Computed values

1. cubic Ni$_{7}$Pd intermetallic (Fm$\bar{3}$m): PBE magnetic moment per atom 0.62 Bohr magnetons per atom
2. monoclinic Cu$_{2}$CrNb$_{2}$O$_{8}$ (copper chromium niobium oxide) (C2/c): r2SCAN magnetic moment per atom 0.31 Bohr magnetons per atom
3. rhombohedral titanium borate (TiBO$_{3}$) (R$\bar{3}$c), on the lattice of LuBO3: RPBE+U magnetic moment per atom 0.20 Bohr magnetons per atom
4. orthorhombic Mn$_{3}$Fe$_{3}$Ga$_{2}$ intermetallic (Amm2), +1.5% biaxial strain in the (010) plane: PBEsol magnetic moment per atom 1.21 Bohr magnetons per atom
5. hexagonal Co$_{3}$Fe intermetallic (P$\bar{6}$m2): r2SCAN magnetic moment per atom 2.01 Bohr magnetons per atom
6. tetragonal CoNiCu intermetallic (I4mm): PBEsol magnetic moment per atom 0.76 Bohr magnetons per atom
7. NaFeMo2O8 (C2/c): r2SCAN magnetic moment per atom 0.42 Bohr magnetons per atom
8. monoclinic Co$_{3}$Cu$_{2}$ intermetallic (C2/m): PBEsol magnetic moment per atom 0.97 Bohr magnetons per atom